First-principles data

* Sc2Al3Ge2 (C2/m): WC+SOC density of states N(E) averaged over approximately EF ± 0.4 eV 0.318 states/eV per atom